| crystal | symmetry | system | method | remark | result |
|---|---|---|---|---|---|
| PbY4Ti3O14 | R-3m | - | DFT-r2SCAN | - | total magnetic moment per atom 0.00 Bohr magnetons per atom |
| Mn₃N₄ | Pnma | - | DFT-r2SCAN | - | E_form -0.32 eV/atom |
| Y2CoIn6 | Cmmm | (010) surface | RPBE | - | ΔE_H (RPBE) -0.44 eV |
| YBi₂O₄Cl | P4/mmm | - | DFT-r2SCAN | - | G 41 GPa; E 104 GPa |
| UPd₂Al₃ | P6/mmm | - | DFT-r2SCAN | - | total magnetic moment per atom 0.00 Bohr magnetons per atom |
| SrGaH5 | Pnma | - | DFT-r2SCAN | - | theoretical Eg 3.92 eV |
| Sr₂Pt₇Al₁₂ | P6̄ | - | DFT-r2SCAN | - | E_form -1.00 eV/atom |
| Li24Nb7MoO32 | Cm | - | DFT-r2SCAN | - | average volume per atom 9.2 Å3/atom |
| LaCoGe | P4/nmm | treated as non-magnetic | DFT-r2SCAN | - | ρ 7.25 g/cc; cohesive energy Ec 4.72 eV/atom; DOS at the Fermi level 0.73 per eV per atom |
| PrBi₂O₄Cl | P4/mmm | - | G0W0@r2SCAN | 4f levels left out | theoretical Eg^G₀W₀ 2.59 eV |
| LiRu₃Al₄ | P4/mmm | treated as non-magnetic | DFT-r2SCAN | - | ρ 6.36 g/cc; cohesive energy Ec 5.03 eV/atom; DOS at the Fermi level 0.358 per eV per atom |
| pyrochlore Ca₂Ta₂O₇ | - | - | DFT-HSE06 | - | theoretical Eg 3.79 eV |
| Zn₂GeSiN₄ | P2₁ | - | G0W0 with spin-orbit coupling | - | theoretical Eg 4.49 eV |
| Sr₈Mn₁₅CdSb₁₆ | Cm | - | r2SCAN+rVV10 | - | average volume per atom 27.9 Å3/atom |
| Fe₄Co | I4/mmm | - | DFT-r2SCAN | - | E_form -0.11 eV/atom |
| AgCu₂AsTe₄(102) | I4̄2m | - | r2SCAN+rVV10 | - | vacuum work function 5.27 eV |
| LuCo₃CuB(101̄0) | P6/mmm | slab: large | DFT-r2SCAN | - | meta-GGA (r2SCAN) adsorption energy for *S -3.65 eV |
| HgCd₂Te₂S | Cmc2₁ | - | G0W0 with spin-orbit coupling | - | theoretical Eg 1.14 eV |
| Y₂NbCo₂ | Immm | - | DFT-r2SCAN | - | theoretical Eg 0.00 eV |
| Cu₂SiS₃ | Cmc2₁ | - | an optimally tuned hybrid (PBE-based) | - | tuned SR EXX fraction 25.3 %; spread of the WF selected for tuning 3.52 Å² |
| Co-åkermanite (Ca₂CoSi₂O₇) | - | - | DFT-r2SCAN | - | bulk modulus K 97 GPa |
| Ta₃VCr₇Al | P3m1 | - | DFT-r2SCAN | - | G 86 GPa; E 229 GPa |
| AgAlO₂ | P6₃/mmc | - | DD-r2SCANH with spin-orbit coupling | - | DD-r2SCANH minimum direct gap minus fundamental gap 1.24 eV |
| SrCu₂Ga | R3̄m | - | DFT-r2SCAN | - | G 28 GPa; E 74 GPa |